DFT results

## bare Ge(100), with buckled dimers (p(2×2)), reaction Ti(NMe2)3* → Ti(NMe2)2* + NMe2* (further dissociation; following Ti(NMe2)4 → Ti(NMe2)3* + NMe2*; the grafted Ti is bonded to one Ge of the surface), 1.28 nm² cell
r²SCAN+rVV10 results
remark: the reference surface isn't in its lowest form
length of the new N-Ge bond in the product: 1.97 Å

## gas-phase oxidative insertion of Ir(Me-amd)(CO)2 into SiH2Cl2 to form IrH(Me-amd)(SiHCl2)(CO)2, Me-amd: N,N'-dimethylacetamidinate
r²SCAN-D4//ωB97X-D3(BJ) results
remark: the same calculation in ωB97M-V missed its lab check on transition metals' reaction enthalpies
reaction enthalpy at 298 K: -77.1 kJ/mol

## AlN(0001) with OH (θ = 3/4) and H2O (θ = 1/4) coadsorbed on separate top-layer Al atoms, O atom (bonded to Mo; accepting 2 H bonds from O; one of 2 alike) of intact adsorbed MoO2Cl2, surface coverage 1.00 nm⁻²
HSE06 ΔSCF on r²SCAN+rVV10 geometries results
remark: its lab check passed, but had no case like this; the slab has an unscreened polarization field; the surface is metastable, as it has a lower form; the slab's own field lowers the top's lines by roughly 0.55 eV against the substrate's; less sure, as electrons probably drifted into a level that the hole pulls down
core-level O 1s binding energy (from the vacuum level of the adsorbate-free surface, calibrated to one measured line): 536.40 eV

## bare Mo(110) surface, surface Mo atom (bonded to 10 Mo, and to N of the adsorbate; 0.2 Å above the adsorbate-free surface's top heavy atom; one of 3 alike) beside intact adsorbed Hf(NEtMe)4, surface coverage 0.65 nm⁻²
PBEsol ΔSCF on r²SCAN+rVV10 geometries results
remark: its lab check passed, but had no case like this
core-level Mo 3d5/2 binding energy (from the Fermi level, calibrated to one measured line): 227.77 eV
core-level Mo 3d5/2 binding-energy shift (relative to the substrate's own line): -0.13 eV

## reaction CHCHCCHCCH* + O* → CHCCHCCHC* + OH* on the Rh(100) surface
non-spin-polarized r²SCAN+rVV10//rev-vdW-DF2 in VASP results
remark: the same calculation in rev-vdW-DF2 missed its lab check; these minima needn't be the lowest
forward barrier from the local minimum just before the transition state: 0.687 eV
reverse barrier from the local minimum just after the transition state: 0.466 eV

## outward hopping of atomic O at the Ru(10-11) facet, O_sub → O_ads between lowest-energy sites, starting depth ≤ 2.15 Å, weakest-bound of 10 adatoms per cell (15.1 nm⁻²), the rest coadsorbed
RPBE + harmonic transition-state theory on rescaled rev-vdW-DF2 geometries and vibrations results
remark: not checked against measurements; a lower route may have been missed; the highest saddle may be that of a move along the surface
log10 of the rate constant in s⁻¹ (200 °C): 0.5
log10 of the rate constant in s⁻¹ (300 °C): 2.7
log10 of the rate constant in s⁻¹ (400 °C): 4.3

## InGaZnO4 in a low-density amorphous state at 5.24 g/cm³, O atom (neighbours Zn at 1.99 Å (which has 4 O), Zn at 2.09 Å (4 O), In at 2.16 Å (5 O), In at 2.26 Å (5 O)), non-defective cell, melt-quench realization 1, spectrum broadened by 1 eV, photon energies calibrated using the experimental ZnO peak
r²SCAN with half a core hole results
remark: such values missed their lab check; a learned potential made the glass
onset of the O K-edge absorption (where the cross-section reaches 0.25 Mb): 531.61 eV
centroid of the O K-edge absorption (over 528 to 548 eV): 538.63 eV
peak energy of the O K-edge absorption (1st of 3 peaks): 534.8 eV
peak energy of the O K-edge absorption (2nd of 3 peaks): 543.4 eV
peak energy of the O K-edge absorption (3rd of 3 peaks): 546.4 eV

## 4H-SiC(000-1) with a full H monolayer on the surface C atoms, after 12.2 nm⁻² of the H have been replaced by Cl, reaction H(surface) + 1/2 Cl2(g) → Cl(surface) + 1/2 H2(g), 0.98 nm^2 surface supercell
RPBE//r²SCAN+rVV10 results
remark: r2SCAN+rVV10 missed its lab check on metals; a rebuilt layer, which a real surface needn't reach; on the hexagonally stacked one of this polytype's two terraces
mean reaction energy (from zero up to this coverage): 0.26 eV

## amorphous 1:1:2 indium-gallium-zinc oxide, O atom (bonded to 2 In and 2 Zn; 3.06 Å from the defect) at interstitial H (charge -1; as H on metal; nearest metals Zn at 1.7 Å, Zn at 1.8 Å, Zn at 2.8 Å, Zn at 3.0 Å and In at 3.0 Å)
DFT-r2SCAN results
remark: such values missed their lab check; a learned potential made the glass; usually not the lowest form at this charge
quadrupole coupling C_Q of ¹⁷O: -2.24 MHz
field-gradient asymmetry η: 0.87

## O vacancy near the interface of Hf0.5Zr0.5O2/SiO2 on the Si(001) substrate, 0.9 Å on the SiO2 side of interface 2, the first interface of SiO2 with Hf0.5Zr0.5O2, site bonded to 1 Si, 1 Zr
DFT-HSE06 results
remark: one site in one model; includes a wider rearrangement of the stack; this method missed its lab check
effective correlation energy U (charge +1): -3.56 eV

## N(CH3)2* on Al/Rh-terminated RhAl(110) precovered with 4.0 Cl*/nm², cell cross-section 1.01 nm^2
rev-vdW-DF2 results
remark: the layer rearranges into a higher form than its reference, and a lower one may exist
net Bader charge on the adsorbate: -0.58 e
work function change on adsorption: -0.22 eV
highest harmonic wavenumber of the adsorbate: 2966 cm-1

## amorphous In-Ga-Zn oxide (In:Ga:Zn = 5:1:6), O atom (bonded to 1 In and 3 Zn; 2.95 Å from the defect) at an O vacancy holding one H (charge -1; as H on metal; the missing O was bonded to 1 In, 1 Ga and 2 Zn; nearest metals Ga at 1.5 Å, Zn at 1.9 Å, In at 2.0 Å, Zn at 2.7 Å and Zn at 2.8 Å)
LAK on r²SCAN geometries results
remark: such values missed their lab check; a learned potential made the glass; it may ionize in a larger cell; metals trap two of the electrons, and in HSE06 such forms are almost never as stable as charge +1
quadrupole coupling C_Q of ¹⁷O: -0.70 MHz

## interstitial H atom in the vicinity of the a-La2O3/a-HfO2 interface, 0.7 Å from interface 1 in a-La2O3, bonded to 1 O for q = +1 and to 1 Hf + 2 La for q = -1
DFT-HSE06 results
remark: one site in one model; a metastable level; its depth differs with its charge; this method missed its lab check; includes rebonding
vertical level above valence band of amorphous La2O3 (charge 0 to +1): -0.02 eV
relaxation energy after the vertical transition (charge 0 to +1): 4.67 eV
mass-weighted displacement ΔQ between the charge states (+1/0): 16.7 amu^½ Å

## (101)-oriented alpha-cristobalite SiO2 with a silanol number of 4.9 OH/nm2 (all single silanols), reaction B-O-H* + ZnEt2 → B-O-ZnEt* + C2H6 (next cycle's ligand exchange; following O-H* + BCl3 → O-BCl2* + HCl and then O-BCl2* + H2O → O-BCl(OH)* + HCl and then O-BCl(OH)* + H2O → O-B(OH)2* + HCl; the grafted B is bonded to one O of the surface), slab area 1.63 nm² per cell
RPBE//r²SCAN+rVV10 results
remark: not checked against measurements
adsorption energy before reaction (negative if bound): 0.42 eV
reaction energy (from the separated reactants to the separated products): -0.79 eV
reaction energy (from the separated reactants to the separated products, at the best site found): -0.73 eV
reaction energy (from the separated reactants to the adsorbed products, before desorption): -0.64 eV
desorption energy of the gaseous product: -0.15 eV

## cubic gallium arsenide, vacancy–tin defect pair (V(As)–Sn(Ga)), charge +1, spin 1/2, about Cs symmetry, nucleus: Ga with 4 As at 2.45 to 2.47 Å, 4.15 Å from the atom with the most spin
DD-PBE0 on HSE06 geometries results
remark: this charge is never the stable one
net spin on the atom (in its Voronoi cell): 0.026 electrons

## a free-standing (101) film of 5 cation layers cut from tetragonal (P42/nmc) HfO2, indexed on a 3.6 × 3.6 × 5.2 Å cell, with 5 H2O taken up on each face per 45 Å² cell
r²SCAN+rVV10 results
remark: not checked against measurements; it may have no barrier to the lower form; some molecules are loosely bound and turn easily; sensitive to the arrangement of H; only metastable; the k-mesh can miss a band edge
electron affinity (from the bulk band edge, mean of both faces): 0.45 eV

## clean w-ZnO(10-10), reaction InMe3 → InMe2* + Me* (dissociative adsorption), periodic surface cell, 1.34 nm²
transition-state theory on r²SCAN+rVV10 results
remark: this method missed its lab check on barriers; a lower path may exist
log10 of the rate constant of crossing the barrier in s⁻¹ (from the adsorbed state, 100 °C): 4.3
log10 of the rate constant of crossing the barrier in s⁻¹ (from the adsorbed state, 200 °C): 5.9
log10 of the rate constant of crossing the barrier in s⁻¹ (from the adsorbed state, 300 °C): 7.0
log10 of the rate constant of crossing the barrier in s⁻¹ (from the adsorbed state, 400 °C): 7.7

## elementary step Mo(NH3)(PF3)3* → Mo(NH3)(PF3)2* + PF3* on the Mo/N termination of β-Mo2N(001)
r²SCAN+rVV10//rev-vdW-DF2 results
remark: this method puts whole depositions too far uphill
reaction energy (each species adsorbed separately): -0.44 eV

## amorphous In-Ga-O with In:Ga = 2:1, O atom (bonded to 2 In and 1 Ga at 1.84 to 2.13 Å), defect-free, melt-quenched sample 7
r²SCAN with semicore states results
remark: such values missed their lab check; a learned potential made the glass
quadrupole coupling C_Q of ¹⁷O: 4.26 MHz

## C-type yttrium oxide, vacancy–silicon defect pair (V(Y)–Si(Y)), charge -2, on the Y site with 6 O at 2.25 to 2.33 Å, atom: O with 3 Y at 2.13 to 2.22 Å, 2.6 Å from the defect
HSE06 ΔSCF on r²SCAN geometries results
remark: such values missed their lab check
core-level O 1s binding-energy shift (relative to the perfect crystal): -1.31 eV

## cadmium selenide (space group P63mc), hexagonal wurtzite, tensile loading parallel to [10-10], cell otherwise free to deform
DFT-r2SCAN results
strain energy (at 15% tensile strain): 85.3 meV/atom
strain energy (at 17.5% tensile strain): 113.4 meV/atom
strain energy (at 19.3% tensile strain): 134.4 meV/atom
strain energy (at 20% tensile strain): 143.0 meV/atom
strain energy (at 20.6% tensile strain): 150.3 meV/atom
strain energy (at 21.2% tensile strain): 157.5 meV/atom

## As vacancy with added N near the interface of Al2O3 on cation-terminated In0.5Ga0.5As(001), 2.0 Å inside In0.5Ga0.5As from interface 1, the cation-terminated top In0.5Ga0.5As (001) surface capped by Al2O3
DFT-HSE06 results
remark: one site in one model
net spin moment (charge state 0): 0.00 μB
length of the N atom's shortest bond, to Ga (charge state 0): 1.902 Å
intrinsic atomic orbital (IAO) charge of the N atom (charge state 0): -0.90 e

## F-terminated Si(111) (one F per surface Si atom), etch step Cl2(g) → Cl (on a further Si) + Cl (on a further Si), with the surface's Si-Si and Si-Si parted, and Si-F formed (the first reaction of Cl2 near the Si-Si back bond of (*Si)SiF3; once the site has reacted with 2 F2), supercell cross-section 1.15 nm²
RPBE//r²SCAN+rVV10 results
remark: r2SCAN+rVV10 missed its lab check on barriers; an adsorbed atom starts beneath the surface; another bond may react more easily
activation barrier (from the adsorbed state): 1.74 eV
transition-state energy (relative to the separated reactants): 1.89 eV
overall barrier (largest rise from any state to a later one): 1.89 eV

## surface Si3H8 splitting into SiH3SiH2 and SiH3, all adsorbed, on Co/Si-terminated CoSi(100) precovered with 1.9 C5H5 (Cp) per nm², cell cross-section 1.56 nm^2
rev-vdW-DF2 results
remark: this method missed its lab check on clean surfaces' barriers
reverse activation barrier from the separately adsorbed products: 1.18 eV
energy of the transition state relative to the gas-phase reactant: -2.71 eV